DFT results

We ran r²SCAN on BaCu2S2 in I4/mmm and found that its electron Frohlich coupling is 1.03, its electron polaron binding is 28 meV, its electron polaron mass is 0.37 m_e and its mean longitudinal polar phonon is 27 meV.

When monoclinic Au3BiO6 in C2/m is calculated with r²SCAN, the electron Frohlich coupling is 2.01, the electron polaron binding is 42 meV, the electron polaron mass is 1.3 m_e, the hole Frohlich coupling is 2.95, the hole polaron binding is 60 meV and the hole polaron mass is 2.8 m_e.